[PBEsol] (010) Sc3Cu surface [Immm], 9.5 Å film: specific surface energy = 1.20 J/m^2